Calculated properties

| compound | space group | theory | shear modulus μ [GPa] | elastic modulus [GPa] |
|---|---|---|---|---|
| cubic Bi4Ca12K3Se3Br9 | Pm-3n | r2SCAN | 20 | 49 |
| brownmillerite Sr2In2O5 | Ima2 | r2SCAN | 46 | 121 |
| tetragonal AuPtMg2 | P4/mmm | r2SCAN | 35 | 95 |
| triclinic NbTaHf10Si20As4 | P-1 | r2SCAN | 97 | 238 |
| orthorhombic In4Zn5As4Te5 | Cmc2_1 | r2SCAN+rVV10 | 26 | 67 |
| Mg3Co4GaSnGe3 | P4/nmm | r2SCAN | 53 | 133 |
| trigonal Mg2Ag3AsO6 | P3_112 | r2SCAN | 47 | 126 |
| hexagonal AlHf4C3 | P6_3/mmc | r2SCAN | 144 | 340 |